Calculated properties

We ran PBEsol on HSE06 geometries on a hydrogen–germanium defect pair (Hᵢ–Ge_Si) in 4H-SiC (4H polytype, charge 0, spin 1/2, on the quasi-cubic site of Si, about Cs symmetry, nucleus: C with 4 Si at 1.89 to 1.91 Å and 1 H at 2.09 Å, 2.09 Å from the atom with the most spin) (remark: this charge is never the stable one) and found that its carbon-13 contact hyperfine coupling is 14.9 MHz, its b(¹³C) (where A∥ = a + 2b) is 4.70 MHz and its net unpaired spin inside the atomic Voronoi polyhedron is 0.044 electrons.